An O atom (bonded to 1 In and 2 Ga; 2.64 Å from the defect) at an O vacancy (charge 0; the missing O was bonded to 2 Ga and 1 Zn; nearest metals Ga at 0.9 Å, Ga at 2.0 Å, Zn at 2.2 Å, Zn at 2.9 Å and Ga at 3.2 Å) in amorphous indium gallium zinc oxide with an atomic ratio of In:Ga:Zn = 2:3:1 was studied in DFT-r2SCAN (remark: such values missed their lab check; a learned potential made the glass; includes a lasting rearrangement of the glass), where its C_Q (e²qQ/h) of ¹⁷O equals -4.85 MHz and its ηQ equals 0.81. Within rev-vdW-DF2, the reaction Ir(hfac)(CO)2* → Ir(CO)2* + hfac* on Ir(111) precovered with 5.0 O per nm² (1.61 nm² cell, hfac: hexafluoroacetylacetonate) (remark: this method missed its lab check on clean surfaces' barriers; the barrier may be far too high, as the path may not begin at the reactant's lowest pose; DFT didn't follow the whole path) is found to have an Ea from the adsorbed reactant of 1.43 eV and an ETS relative to the gas-phase reactant of -0.96 eV. Within TASK, S_O near the a-HfO2/monolayer MoS2 interface (1.4 Å into the amorphous HfO2 from interface 2, at a site bonded to 3 Hf) (remark: one site in one model; one charge is only metastable; includes a wider rearrangement of the stack; the same calculation in HSE06 missed its lab check) is found to have a CTL (+2/+1) referenced to the VBM of single-layer MoS2 of 1.93 eV. Within PBEsol on rescaled r2SCAN geometries, a free-standing 0.44 nm thick (110) film of Ru2Al3 in I4/mmm (2 atomic layers) (remark: functionals differ widely on its moments) is found to have a density of states at the Fermi level of 0.870 states/(eV atom). The etch step *GeF2 + *O + HF(g) + H2O(g) → *GeF2-F + *O-H + H2O(g) (HF splitting its H-F bond over GeF2 and O, with H2O as the proton's relay) on rutile GeO2(110) fluorinated to 5.6 terminal F and 5.6 bridging F per nm² (at a site with one Ge that starts bonded to O at 1.84, O at 1.84, O at 1.86, O at 1.86, F at 1.92 and F at 1.92 Å, 1.07 nm² cell) was studied in HSE06-D3(BJ)//r2SCAN+rVV10 (remark: not checked against measurements; other bonds change too; sensitive to the slab's thickness; the products lie above the transition state; the saddle covers only part of the step), where its activation energy from the adsorbed state equals 0.56 eV, its transition-state energy relative to the separated reactants equals -0.26 eV and its overall energy barrier (largest increase from any state to a subsequent one, including desorption) equals 2.13 eV. An O atom (bonded to 2 In and 2 Zn; 2.97 Å from the defect) at an O vacancy holding one H (charge +1; as H on metal; the missing O was bonded to 2 In and 2 Zn; nearest metals Zn at 2.0 Å, In at 2.1 Å, Zn at 2.1 Å, In at 2.5 Å and Zn at 2.9 Å) in amorphous In-Zn-O with In:Zn = 1:2 was studied in HSE06 on r2SCAN geometries (remark: such values missed their lab check; a learned potential made the glass), where its C_Q (e²qQ/h) of ¹⁷O equals -2.43 MHz. The etch step (*Ge)2(*GeH)Ge(OH) + H2O(g) + H2O(g) → (*Ge)(*GeH)Ge(OH)2 + *GeH + H2O(g) (H2O breaking the Ge-Ge back bond, with a second H2O as the proton's relay) on Ge(100)-(2×1):H with one H per dimer atom (1.28 nm² cell) was studied in r2SCAN+rVV10 (remark: not checked against measurements), where its E_coads (both molecules before reaction, negative when bound) equals -1.04 eV, its E_rxn (non-interacting products minus non-interacting reactants) equals 0.41 eV, its relative energy of the adsorbed product state (separated reactants = 0) equals -0.11 eV and its desorption energy of the gas-phase product equals 0.52 eV. Within DFT-HSE06, Ge DB with Ge_2O backbonding near the SiO2/Ge(001) interface (0.6 Å into the Ge from interface 1, Fermi level at the VBM of Ge, against H2 molecules) (remark: one site in one model; not checked against measurements) is found to have a formation energy of the defect in charge state +1 relative to the same site passivated by hydrogen of 0.73 eV, a formation energy of the defect in charge state 0 relative to the same site passivated by hydrogen of 0.87 eV and a formation energy of the defect in charge state -1 relative to the same site passivated by hydrogen of 0.90 eV. Within rev-vdW-DF2 + harmonic transition-state theory, nitrogen ingress at the Al/Ir-terminated (110) face of IrAl (the most weakly bound atom of an adsorbed layer of 5.9 N atoms/nm² (3 per cell), with the others left on the surface, from its most stable site on the surface to that up to 2.15 Å deep) (remark: not checked against measurements; the layer reconstructs the surface, and other reconstructions may be lower; metastable, as a structure with two adatoms bonded lies lower; a lower route may have been missed; the saddle leads to a state with another adatom moved) is found to have a log10 k (k in s⁻¹) at 200 °C of -6.1, a log10 k (k in s⁻¹) at 300 °C of -2.8 and a log10 k (k in s⁻¹) at 400 °C of -0.4. Rhenium at the silicon position (Re(Si)) in zircon (ZrSiO4) (with the pure elements as reservoirs) was studied in DFT-HSE06 (remark: a hybrid suits this metal reservoir poorly; not checked against measurements), where its ΔHf (EF = E_VBM + Eg/2) equals 7.20 eV, its defect charge state q (EF at midgap) equals 1 e, its energy of formation for net charge +3 with the electron chemical potential at the VBM equals -0.08 eV, its energy of formation for net charge +2 with the electron chemical potential at the VBM equals 1.49 eV, its energy of formation for net charge +1 with the electron chemical potential at the VBM equals 3.97 eV and its energy of formation for net charge 0 with the electron chemical potential at the VBM equals 7.69 eV. Al on Y's site next to Al on Y's site in cubic Y2O3 in Ia-3 (charge +1, spin 1/2, on the Y site with 6 O at a mean 2.28 Å and the Y site with 6 O at a mean 2.28 Å, about C1 symmetry, nucleus: Al with 4 O at 1.82 to 1.88 Å, part of the defect, 3.02 Å from the atom with the most spin) was studied in r2SCAN on HSE06 geometries (remark: a lower, rearranged state exists; the isotropic part lacks core polarization), where its a_iso(²⁷Al) equals -5.69 MHz and its b(²⁷Al) = (A∥ − A_iso)/2 equals 0.34 MHz. Ta at the Σ13 (320)[001] symmetric tilt grain boundary in fcc Cu (substituting for Cu 1.3 Å from the boundary plane, one solute atom per 0.69 nm²) was studied in DFT-r2SCAN (remark: this method missed its lab check), where its E_seg relative to a substitutional site in bulk Cu (negative if bound) equals -0.19 eV.